DFT results

Within PBE, the (111) surface of vacancy-ordered double perovskite Cs2I6Sn (20.0 Å thick film) (remark: doubtful: it includes the strain energy of another functional's geometry) is found to have a surface energy of 0.0 J/m².
The (001) surface of ZnS in P42/mnm (11.4 Å film) was studied in PET-OMat-S (machine-learned potential), where its surface energy equals 0.4 J/m².
The (11-20) surface of As2In3P in P3m1, trigonal (4.3 Å thick film) was studied in PBE, where its surface energy equals 0.4 J/m².
Within PBE, the (110) surface of CsCl-type CoHf (13.2 Å thick film) (remark: not the ground state; doubtful: it includes the strain energy of another functional's geometry) is found to have a surface energy of 1.6 J/m².